unmodified WO3(001) in the monoclinic phase, ordered monolayer of the phosphonic acid C6H6F9O3P (R-PO(OH)2 → RPO3H* + H*, R = 1H,1H,2H,2H-perfluorohexyl, H* on a surface anion) / rev-vdW-DF2 (remark: not checked against measurements; a small difference, which magnifies errors; at one density or more, protons moved, so the layer isn't quite the equation's product) / reaction energy per added molecule (on going from 1.84 to 3.69 per nm², negative if favourable): -2.3 eV
bare La2O3(0001) in its hexagonal polymorph, ordered monolayer of the phosphonic acid C10H6F17O3P (R-PO(OH)2 → RPO3H* + H*, R = 1H,1H,2H,2H-perfluorodecyl, H* on a surface anion) / BEEF-vdW on rev-vdW-DF2 geometries (remark: not checked against measurements; a small difference, which magnifies errors; at one density or more, protons moved, so the layer isn't quite the equation's product; at one density or more, includes a rearrangement of the surface) / reaction energy per added molecule (on going from 2.49 to 2.99 per nm², negative if favourable): -3.8 eV / reaction energy per added molecule (on going from 2.99 to 3.74 per nm², negative if favourable): -2.6 eV
bare Nb(110), ordered monolayer of the thiol C4H10S (R-SH → RS* + ½ H2, R = butyl) / r2SCAN+rVV10 on rev-vdW-DF2 geometries (remark: not checked against measurements; a small difference, which magnifies errors) / reaction energy per added molecule (on going from 3.72 to 4.34 per nm², negative if favourable): -3.3 eV / reaction energy per added molecule (on going from 4.34 to 5.21 per nm², negative if favourable): -2.0 eV
adsorbate-free rutile-type GeO2(110), ordered monolayer of the sulfonic acid C6H6O3S (R-SO3H → RSO3* + H*, R = phenyl, H* on a surface anion) / rev-vdW-DF2 (remark: not checked against measurements; sensitive to the slab's thickness; a small difference, which magnifies errors) / reaction energy per added molecule (on going from 2.80 to 3.74 per nm², negative if favourable): -1.4 eV